- monoclinic HfO$_2$(010) sandwiched between W(110) electrodes with 5.6 additional O atoms/nm², O atom (bonded to 3 Hf at 2.04 to 2.12 Å; 2.8 Å from the defect's centre; 4.5 Å into the monoclinic HfO2(010) from the electrode's outer plane) at Cl on O's site (2.1 Å into the monoclinic HfO2(010) from the electrode's outer plane) in a stack: LAK ΔSCF on r2SCAN geometries (remark: atoms' shifts narrowly missed their lab check; one small model of the interface; includes a wider rearrangement of the stack; atoms move off their sites; the oxide's binding energies are probably too high) E$_B$(O 1s) relative to E$_F$, calibrated to one measured peak 530.96 eV
- MeCpH adsorbed on Pt(111), MeCpH: 1-methylcyclopentadiene: rev-vdW-DF2 adsorption-induced change in zero-point energy 0.04 eV, Bader charge on the adsorbate (net) 0.18 e, work-function difference between the surface with and without the adsorbate, one adsorbate per 1.29 nm² -1.10 eV, highest harmonic vibrational frequency of the adsorbate 3050 1/cm
- BBB(ads) on TaSi$_2$(10-12) with Si termination: rev-vdW-DF2 (remark: the surface itself rearranges) Bader charge on the adsorbate (net) -2.39 e, work-function difference between the surface with and without the adsorbate, one adsorbate per 1.53 nm² -0.10 eV, highest harmonic vibrational frequency of the adsorbate 846 1/cm
- gas-phase reaction Hf(NMe2)3(dmp) → Hf(NMe2)3 + dmp, dmp: 3-dimethylaminopropyl: ωB97M-V//PBE0-D3(BJ) (remark: not checked against measurements) reaction enthalpy for bond cleavage at 298 K 372.1 kJ/mol, Gibbs free energy of reaction at 298 K and 1 bar 303 kJ/mol, Gibbs free energy of reaction at 500 K and 1 bar 255 kJ/mol, Gibbs free energy of reaction at 700 K and 1 bar 208 kJ/mol
- 3C-SiC (F-43m) with Bi on 6.25% of the C sites (3.0×10²¹ cm⁻³), periodic array of neutral dopants, at the undoped r2SCAN lattice, no spin-orbit coupling: TASK on r2SCAN geometries (remark: not checked against measurements; the valence band edge is ill-defined) calculated mean energy of the Bi p level in the gap (above the valence band edge) 0.30 eV, calculated bottom of the Bi p level in the gap (above the valence band edge) -0.26 eV, calculated top of the Bi p level in the gap (above the valence band edge) 0.90 eV, electron filling of the bismuth p level in the bandgap 100 %, share on Bi of the Bi p level in the gap 32 %
- gaseous InF2(OH), name: difluoro(hydroxo)indium: binary-encounter-Bethe (BEB) theory on Hartree-Fock orbitals with an ωB97M-V threshold (remark: not checked against measurements) electron-impact total ionization cross section (TICS) at 15 eV 0.179 Å², electron-impact total ionization cross section (TICS) at 20 eV 1.13 Å², electron-impact total ionization cross section (TICS) at 30 eV 3.12 Å², electron-impact total ionization cross section (TICS) at 50 eV 5.52 Å², electron-impact total ionization cross section (TICS) at 70 eV 6.57 Å², electron-impact total ionization cross section (TICS) at 100 eV 7.07 Å²
- amorphous In-Ga-Zn oxide (In:Ga:Zn = 4:2:3), O atom (bonded to 1 In, 2 Ga and 1 Zn; 3.55 Å from the defect) at interstitial H (charge -1; as H on metal; nearest metals In at 1.8 Å, In at 2.0 Å, Ga at 2.8 Å, Zn at 3.3 Å and Zn at 3.4 Å): LAK on r2SCAN geometries (remark: such values missed their lab check; a learned potential made the glass; usually not the lowest form at this charge; includes a lasting rearrangement of the glass) electric quadrupole coupling constant C_Q of the O-17 nucleus 1.64 MHz
- amorphous In-Ga oxide (In:Ga = 2:1), O atom (neighbours Ga at 1.91 Å (which has 4 O), Ga at 1.97 Å (5 O), In at 2.23 Å (5 O), In at 2.26 Å (5 O); 2.9 Å from the defect) at an O vacancy (charge +2; the missing O was bonded to 2 In and 1 Ga; nearest metals Ga at 1.8 Å, In at 2.5 Å, In at 2.6 Å, In at 2.9 Å and In at 3.4 Å): r2SCAN ΔSCF (remark: not checked against measurements; a learned potential made the glass; includes a lasting rearrangement of the glass; without the cell's charged background, about 0.2 eV higher per unit of positive charge) O 1s core-level binding energy shift relative to the O average in the defect-free film 0.41 eV
- bond cleavage in adsorbed CH$_3$CH$_2$CH$_2$CH$_3$ yielding CH$_3$CH$_2$CH$_2$CH$_2$* + H* on the Mo/Si termination of tetragonal MoSi$_2$(110): rev-vdW-DF2 (remark: not checked against measurements) ΔE of reaction with adsorbates at infinite separation 0.29 eV
- B-Ta$_2$O$_5$, Cr in an interstitial position: DD-RSH-CAM (remark: a lower state may be missing; less sure for a partly filled d or f shell; this method missed its lab check) (3+/0) charge transition level above the VBM 4.93 eV, (3+/0) charge transition level below the CBM 0.72 eV
- gas-phase protolysis Ru(C2H5)Cp(CO)2 + CH3CH(CH3)OH → Ru(CH3CH(CH3)O)Cp(CO)2 + C2H6: PW6B95-D3(BJ)//ωB97X-D3(BJ) (remark: the same calculation in ωB97M-V missed its lab check on activation energies) activation enthalpy ΔH‡ at 298 K for the singlet pathway from isolated reactants 205.3 kJ/mol
- amorphous Si3N4 with 4.3 NH2 and 4.3 NH per nm², reaction [C5H7O2]* + Mo(cht)(CO)3 → [C5H7O2]Mo(cht)(CO)2* + CO (Mo(cht)(CO)3 = tricarbonyl(cycloheptatriene)molybdenum) at a full inhibitor layer of acetylacetone (enol) (bound by Hacac + NH2* → C5H7O2* + NH3; 3.4 per nm²), 1.16 nm² cell: ωB97M-V//r2SCAN+rVV10 (remark: not checked against measurements; an unconfirmed saddle; its edge-sharing tetrahedra may be unusually reactive; one patch of a glass that a learned potential made; the slab has a lower form) apparent activation energy relative to the separated reactants 0.86 eV, activation barrier relative to the adsorbed state 1.54 eV
- amorphous In-Ga-Zn-O (In:Ga:Zn = 3:1:1), In atom (bonded to 5 O at 2.07 to 2.26 Å), quenched sample no. 4, free of defects: HSE06 on r2SCAN geometries (remark: such values missed their lab check, which had only other elements; a learned potential made the glass) QCC C_Q for In-115 -156 MHz
- bixbyite In$_2$O$_3$ in No. 206, Fe in an interstitial position, at the lowest point of the migration energy curve: r2SCAN (remark: a rival form or path lies close; not checked against measurements) relaxation volume ΔV$_{rel}$ of the +2 charge state, Fermi energy at the valence band edge 11.7 Å³, relaxation volume ΔV$_{rel}$ of the +2 charge state, Fermi energy at the conduction band edge 22.5 Å³
- amorphous Al$_2$O$_3$ film surface with an areal OH density of 7.2/nm², reaction Mo(CO)6 → Mo(CO)5* + CO at a full inhibitor layer of 2,2,6,6-tetramethyl-3,5-heptanedione (enol) (bound by Hthd + OH* → C11H19O2* + H2O; 1.8 per nm²), less one molecule per cell,, surface cell area 1.11 nm², p = 10 Pa: transition-state theory on optB88-vdW//r2SCAN+rVV10 (remark: not checked against measurements; one patch of a glass that a learned potential made; the slab has a lower form; with estimated vibrations) Arrhenius activation energy for reaction from the adsorbed state (250 °C) 1.06 eV, log10 k$_{fwd}$ (k$_{fwd}$ in s⁻¹, adsorbed reactant) at 250 °C 1.5, log10(k_−1/s⁻¹) for the reverse step at 250 °C 6.3, log10 γ (γ = reaction probability per collision) at 250 °C -7.4
- O vacancy near the amorphous HfO$_2$/amorphous InGaZnO$_4$ interface, distance to interface 1 = 4.0 Å, in a-InGaZnO$_4$, Ga coordination number 3: TASK (remark: one site in one model; a metastable level in HSE06; not converged with the cell's size; the same calculation in HSE06 missed its lab check) (+1/0) charge transition level above the a-InGaZnO$_4$ VBM 1.39 eV
- gaseous Mo(OSi(OSiH3)3)(NH2)F4: ωB97X-D3(BJ) molecular dipole moment 4.20 D
- amorphous In-Ga-Zn-O (In:Ga:Zn = 2:1:1), In atom (bonded to 5 O; to 6 O without the defect; 2.43 Å from the defect) at an O vacancy holding two H (charge +2; as one H on metal and a hydroxyl; the missing O was bonded to 4 In; nearest metals In at 2.0 Å, In at 2.3 Å, In at 2.4 Å, In at 2.7 Å and In at 3.6 Å): r2SCAN (remark: such values missed their lab check, which had only other elements; a learned potential made the glass) QCC C_Q for In-115 352 MHz, quadrupolar asymmetry parameter η$_Q$ 0.73
- gaseous Ir(CO)3(NO), name: tricarbonyl(nitrosyl)iridium: ωB97M-V//ωB97X-D3(BJ) (remark: not checked against measurements) vertical ionization energy 8.84 eV, EA_vert 0.48 eV, electron affinity E(optimized neutral) − E(optimized anion) 1.46 eV
- amorphous In-Ga-Zn-O (In:Ga:Zn = 3:1:2), Ga atom (bonded to 4 O; to 5 O without the defect; 2.28 Å from the defect) at an O vacancy holding two H (charge 0; as two H on metals; the missing O was bonded to 2 In, 1 Ga and 1 Zn; nearest metals In at 2.1 Å, In at 2.1 Å, Ga at 2.3 Å, Zn at 2.8 Å and Ga at 3.3 Å): LAK on r2SCAN geometries (remark: such values missed their lab check; a learned potential made the glass; includes a lasting rearrangement of the glass) ⁷¹Ga QCC (C_Q) 15.0 MHz
- first transition state in the aqueous cleavage of the Zr-N bond of Zr(OH)3-NH2 (a cluster model of the oxidised surface of a nitride of Zr) by HCl, 3 further explicit waters, etchant at 1 mol/L, its parts already together, a path on which the metal first binds the new group; at this point: Zr-Cl forms: B3LYP-D4/C-PCM interatomic distance r(Zr-N) for the bond to the departing group 2.345 Å, unsigned wavenumber of the imaginary mode 52 1/cm, length of the forming Zr–Cl bond 3.393 Å, angle between the forming bond and the leaving-group bond 67 deg
- Sn + Lu system (two neutral atoms in free space), lowest electronic state found, relative to the separated-atom limit: scalar-relativistic ωB97M-V (remark: not checked against measurements) E$_{int}$ at R = 0.4 Å 7907.6 eV, E$_{int}$ at R = 0.45 Å 5440.4 eV, E$_{int}$ at R = 0.5 Å 3841.8 eV, E$_{int}$ at R = 0.6 Å 2072.5 eV, E$_{int}$ at R = 0.7 Å 1184.8 eV, E$_{int}$ at R = 0.8 Å 695.4 eV
- gas-phase reaction AsEt3 → AsHEt2 + C2H4: PBE0-D3(BJ) magnitude of the imaginary frequency at the transition state 1097 1/cm, interatomic distance between carbon and hydrogen in the transition state, for the bond that breaks 1.381 Å, interatomic distance between arsenic and carbon in the transition state, for the bond that breaks 2.655 Å, TS As-H bond distance (bond being made) 1.789 Å
- (11-20)-cut slab of B4 (wurtzite, P63mc) GaN with 10 cationic layers and vacuum on both sides, HCl uptake: 1 per 29 Å² per face: one-shot HSE06 on r2SCAN+rVV10 orbitals and geometries (remark: not checked against measurements; sensitive to the arrangement of H; the k-mesh can miss a band edge) electron affinity from the bulk CBM, averaged over both surfaces 4.58 eV